DFT results

RhNiLu<sub>2</sub>O<sub>6</sub> (space group P2<sub>1</sub>/c) by r2SCAN+U -> largest atomic moment 1.61 μB, magnetisation 0.107 T, size of the spin polarisation at Fermi level 100 %, lead of parallel spins over the best other order 23 meV per magnetic atom
Zr5Sn3 (space group P63/mcm), (0001) surface by DFT (PBEsol) -> surface energy 1.7 J/m²
RuCr<sub>4</sub>V<sub>5</sub> (space group R-3m) by DFT (r2SCAN) -> energy of formation -0.1 eV per atom
Al<sub>4</sub>Y<sub>2</sub>Sr<sub>6</sub>O<sub>15</sub> (space group P2/c) by hybrid DFT (HSE06) -> theoretical band gap 5.8 eV
Ho3Fe4Ge4 (space group Immm) by DFT (r2SCAN) -> density 8.74 g/cm³, energy above competing phases 38 meV/atom, states at Fermi level 0.53 per eV per atom
AgAlCr4S8 (space group F-43m) by hybrid DFT (HSE06) -> largest atomic moment 2.83 μB, magnetisation 0.00 T, lead of parallel spins over the best other order -2 meV per magnetic atom
MnCa<sub>2</sub>F<sub>6</sub>(111) surface (space group P4<sub>2</sub>/mnm) by r2SCAN+U -> surface energy 0.6 J/m²
MoCs<sub>2</sub>F<sub>6</sub> (space group P-3m1) by r2SCAN+U (remark: the magnetic order is undecided) -> largest atomic moment 1.12 μB, magnetisation 0.14 T, lead of parallel spins over the best other order 0.0 meV per magnetic atom